With r2SCAN, we obtain for chlorine incorporated in place of oxygen in an amorphous InGaZnO4 network quenched at 270 kelvin per picosecond (charge +1, as a chloride ion, with Cl bonded to Zn at 2.28 Å, Zn at 2.54 Å, In at 2.74 Å) (remark: a learned potential made the glass) a highest harmonic frequency from a partial Hessian of the defect atoms only of 254 1/cm and an atoms-in-molecules (AIM) charge on that chlorine atom of -0.64 e.